Simulation summary

beta-Si3N4 in P63/m, Zr on Si's site / HSE06 / dNN(Zr–N) at q = 0: 1.99 Å / off-center displacement of Zr (charge state 0): 0.16 Å / dNN(Zr–N) at q = -1: 2.01 Å / off-center displacement of Zr (charge state -1): 0.31 Å / dNN(Zr–N) at q = -2: 2.01 Å / off-center displacement of Zr (charge state -2): 0.34 Å